Simulation summary

HSE06@PBE gives SnHfO₂S [P4/mmm, #123] (at a pressure of 6 GPa) a calculated band gap of 1.12 eV. HSEsol gives zirconium germanate (ZrGeO₄) [Cmmm, #65] a calculated band gap of 2.84 eV.